Simulation summary

| crystal | symmetry | system | method | result |
|---|---|---|---|---|
| F6 Mo1 | Im-3m | under 6 GPa | evGW0@r2SCAN | calculated E<sub>g</sub>^dir 8.785 eV |
| B1 Br1 O3 Sn2 | P321 | - | AM05 | hole effective mass (harmonic mean over directions) 1.019 m0; Hill-averaged shear modulus G<sub>H</sub> 15.11 GPa; Young's modulus (Voigt–Reuss–Hill average) 39.31 GPa; elastic modulus C<sub>11</sub> 76.00 GPa; elastic modulus C<sub>12</sub> 46.27 GPa |
| C2 Ti3 | P-3m1 | - | hybrid DFT (HSE06) | calculated E<sub>g</sub> 0.00 eV |
| Fe1 Pb1 | P6/mmm | - | DFT (PBEsol) | enthalpy of formation 0.33 eV per atom |